crystal  symmetry  system  functional  remark  E_form [eV]
W3Se2Te4  P-6m2  neutral W vacancy (next to 6 Te), 36-atom cell, from the pure elements  LDA  doubtful: it includes the strain energy of another functional's geometry  2.47